Calculated properties

rhombohedral lithium niobite (space group R3m)
functional: r²SCAN
largest squared electromechanical coupling factor for thickness-shear vibration: 15.7 %
maximum effective transverse piezoelectric coefficient e31,f: 1.51 C/m2
max. energy harvesting FoM: 14.2 GPa